compound  space group  system  method  result
monoclinic Zr2Sn2S5Se3  No. 8  -  r2SCAN  lattice constant a 13.00 Å; lattice constant b 7.580 Å; lattice constant c 7.398 Å
Pt3SSe5  -  sheet  PBEsol  lattice constant a 6.358 Å; height between the outermost atoms 2.618 Å